## orthorhombic AlIn2ScN4 (No. 38), at 12 GPa
DFT (PBEsol) results
volume: 12.9 Å³/atom